Computed values

Crystal; System; Theory; Remark; First moment of the second-lowest Sc d-derived conduction-band level, measured from the VBM [eV]; E − EV at the bottom of the second-lowest Sc d conduction-band level [eV]; top of the second-lowest Sc d sub-band lying in the conduction band relative to the valence band maximum [eV]; Filling of the second-lowest scandium d level in the conduction band [%]; Fraction of the second-lowest Sc d conduction-band state localized on Sc [%]
InP (F-43m) with Sc on 1.56% of the In sites (3.1×10²⁰ cm⁻³); periodic array of neutral dopants, at the undoped r2SCAN+rVV10 lattice, no spin-orbit coupling; TASK on r²SCAN geometries; not checked against measurements; 2.98; 2.95; 3.16; 0.0; 52